We ran r2SCAN on an O vacancy holding one H in amorphous In-Ga-Zn oxide (In:Ga:Zn = 3:1:1) (21 sampled sites that can trap electrons, Fermi level at the conduction band minimum) (remark: a learned potential made the glass; not checked against measurements) and found that its share of sites whose stable charge is +1 is 100 %.
We ran DD-PBE0 on hydrogen interstitial (H_i) in amorphous In-Mg oxide with In:Mg = 5:1 (18 sampled sites that can trap electrons, Fermi level at the conduction band minimum) (remark: a learned potential made the glass; not checked against measurements) and found that its share of sites whose stable charge is +1 is 100 %.
When interstitial H in amorphous Al-Sn-Zn oxide (Al:Sn:Zn = 1:2:4) (12 sampled sites that can trap electrons, Fermi level at the conduction band minimum) is calculated with r2SCAN (remark: a learned potential made the glass; not checked against measurements), the share of sites whose stable charge is +1 is 92 % and the share of sites whose stable charge is -1 is 8 %.